First-principles data

* GaAs, (O$_{As}$ + V$_{Ga}$) complex, charge 0, spin 1, about Cs symmetry, nucleus: As with 4 Ga at 2.45 to 2.48 Å, 4.13 Å from the atom with the most spin, mean of 2 alike: DD-PBE0 on HSE06 geometries (remark: the isotropic part lacks core polarization) isotropic part of the ⁷⁵As hyperfine interaction 11.1 MHz, ⁷⁵As anisotropic hyperfine constant b (A∥ = a + 2b) 7.29 MHz
* low quartz (SiO$_{2}$), (As$_{Si}$ + H$_{i}$) complex, charge -1, spin 1/2, about C1 symmetry, nucleus: As with 3 O at 1.87 to 1.98 Å, part of the defect and with the most spin: DD-PBE0 on HSE06 geometries (remark: this charge is never the stable one; the isotropic part lacks core polarization) isotropic part of the ⁷⁵As hyperfine interaction 191 MHz, ⁷⁵As anisotropic hyperfine constant b (A∥ = a + 2b) 297 MHz
* AlN, As$_{Al}$, charge +1, spin 1/2, about Cs symmetry, nucleus: As with 4 N at 1.92 to 2.04 Å, part of the defect, 2.04 Å from the atom with the most spin: DFT-HSE06 (remark: this charge is never the stable one; the isotropic part lacks core polarization; in a test radical the isotropic part was over 25% off the all-electron value) isotropic part of the ⁷⁵As hyperfine interaction 5560 MHz, ⁷⁵As anisotropic hyperfine constant b (A∥ = a + 2b) 18.9 MHz
* Si, (As$_{Si}$ + N$_{i}$) complex, charge +1, spin 1/2, about C1 symmetry, nucleus: As with 4 Si at 2.40 to 2.42 Å, part of the defect, 4.57 Å from the atom with the most spin: PBEsol on HSE06 geometries (remark: this charge is never the stable one; rough, as it's sensitive to the k-mesh; the isotropic part lacks core polarization; in a test radical the isotropic part was over 25% off the all-electron value) isotropic part of the ⁷⁵As hyperfine interaction -1.10 MHz, ⁷⁵As anisotropic hyperfine constant b (A∥ = a + 2b) 2.07 MHz
* monoclinic HfO$_{2}$ in P2$_{1}$/c, #14, As$_{Hf}$, charge 0, spin 1/2, about C1 symmetry, nucleus: As with 3 O at 1.79 to 1.81 Å, part of the defect and with the most spin: PBEsol on HSE06 geometries (remark: this charge is never the stable one; the isotropic part lacks core polarization; in a test radical the isotropic part was over 25% off the all-electron value) isotropic part of the ⁷⁵As hyperfine interaction 4398 MHz, ⁷⁵As anisotropic hyperfine constant b (A∥ = a + 2b) 66.4 MHz
* β-Si$_{3}$N$_{4}$, As$_{Si}$, charge 0, spin 1/2, about Cs symmetry, nucleus: As with 4 N at 1.84 to 1.93 Å, part of the defect and with the most spin: r2SCAN on HSE06 geometries (remark: this charge is never the stable one; the isotropic part lacks core polarization; in a test radical the isotropic part was over 25% off the all-electron value) isotropic part of the ⁷⁵As hyperfine interaction 4964 MHz, ⁷⁵As anisotropic hyperfine constant b (A∥ = a + 2b) 52.3 MHz
* ZnO, As$_{O}$, charge +1, spin 1, about C1 symmetry, nucleus: As with 4 Zn at 2.35 to 2.47 Å, part of the defect and with the most spin: DD-PBE0 on HSE06 geometries (remark: the isotropic part lacks core polarization) isotropic part of the ⁷⁵As hyperfine interaction -100 MHz, ⁷⁵As anisotropic hyperfine constant b (A∥ = a + 2b) -110 MHz